Computed values

Compound & Space group & Case & Method & Remark & Result \\
\hline
HfTe & #187 & neutral Hf$_{\mathrm{i}}$ defect, 36 atoms/cell & DFT (PBEsol) & - & density of states within about 0.4 eV of the Fermi level 0.371 states/eV per atom \\
Ruddlesden–Popper V$_2$Sr$_3$O$_7$ & - & As$_{\mathrm{O}}$ defect (site 2 of 3), 1 out of 28 & DFT (LDA) & - & density of states within about 0.4 eV of the Fermi level 0.342 states/eV per atom; spin polarisation near the Fermi level 10.25 %; net spin moment of the cell 1.518 μB; largest spin moment on one atom 0.462 μB \\
WTiC2 & P31m & Mn substituting for Ti (3-fold site), 1 in 9 & hybrid DFT (HSE06) & doubtful: the cell isn't fully relaxed & density of states within about 0.4 eV of the Fermi level 0.288 states/eV per atom \\
ZrMg$_3$ & #123 & neutral Kr$_{\mathrm{i}}$ defect, 48 atoms/cell & DFT (PBEsol) & - & density of states within about 0.4 eV of the Fermi level 0.584 states/eV per atom \\
Pt$_7$Sc & #225 & neutral Sc$_{\mathrm{Pt}}$ defect (next to 12 Pt), 32 atoms/cell & DFT (r2SCAN) & - & density of states within about 0.4 eV of the Fermi level 0.883 states/eV per atom \\
gamma-CuTi-type AgTi & - & Mn$_{\mathrm{Ti}}$ defect, 1 out of 16 & DFT (PBEsol) & - & density of states within about 0.4 eV of the Fermi level 0.647 states/eV per atom; spin polarisation near the Fermi level 10.36 %; net spin moment of the cell 3.416 μB; largest spin moment on one atom 3.010 μB \\
MnAl6 & Cmcm & Li substituting for Al (site 1 of 3), 1 in 24 & HSEsol & - & density of states within about 0.4 eV of the Fermi level 0.228 states/eV per atom \\
In$_4$Ag$_2$PdLa & #166 & neutral v$_{\mathrm{In}}$ defect (4-fold site), 32 atoms/cell & DFT (r2SCAN) & - & density of states within about 0.4 eV of the Fermi level 0.428 states/eV per atom \\
Ca2AgZn3Sn4 & C222 & - & DFT (LDA) & - & density of states within about 0.4 eV of the Fermi level 0.246 states/eV per atom \\
CrWN2 & Cm & neutral N interstitial, 32-atom cell & vdW-DF-cx & - & density of states within about 0.4 eV of the Fermi level 0.498 states/eV per atom; spin polarisation near the Fermi level 0.34 %; net spin moment of the cell 2.761 μB; largest spin moment on one atom 2.099 μB \\
IrSrGe$_3$ & #107 & neutral v$_{\mathrm{Ir}}$ defect, 25 atoms/cell & hybrid DFT (HSE06) & - & density of states within about 0.4 eV of the Fermi level 0.309 states/eV per atom \\
NiCoCaGe$_2$ & #119 & Fe$_{\mathrm{Co}}$ defect, 1 out of 5 & DFT (r2SCAN) & - & density of states within about 0.4 eV of the Fermi level 0.521 states/eV per atom; spin polarisation near the Fermi level -2.42 %; net spin moment of the cell 7.176 μB; largest spin moment on one atom 2.634 μB \\